| Formula | Space group | Functional | Result | expt. |
|---|---|---|---|---|
| ferric arsenate (FeAsO4) | P3_121 | r²SCAN | density 3.64 g/cm³; energy above competing phases 18 meV/atom; cohesive energy 4.59 eV/atom | FeAsO4 (monoclinic, P21/c): density 4.32 g/cm³ (single crystal, specific gravity) |
| CdCuPt2 | P4/mmm | r²SCAN | density 15.50 g/cm³; energy above competing phases 16 meV/atom; cohesive energy 4.36 eV/atom; states at Fermi level 0.36 per eV per atom | - |
| La3O4 | P-3m1 | r²SCAN | density 6.19 g/cm³; energy above competing phases 22 meV/atom; cohesive energy 6.79 eV/atom | - |
| CPNCl2 | P2_1/m | r²SCAN+D4 | density 1.77 g/cm³; energy above competing phases 486 meV/atom | - |